First-principles data

Compound, Symmetry, Theory, Result
Ra4Ba4PtHf7O24, P-3m1, r2SCAN+rVV10, ΔH_f -3.43 eV per atom
BeTi2O5, Cmcm, r²SCAN, shear modulus 52 GPa; Young modulus 139 GPa
GeSi2, I-4m2, r2SCAN+rVV10, shear modulus 65 GPa; Young modulus 158 GPa
Mg4VO5, P-3m1, r2SCAN+U, shear modulus 130 GPa; Young modulus 310 GPa